First-principles data

compound	space group	method	energy relative to competing phases [meV per atom]
BeScAlS₄	#62	r²SCANh	30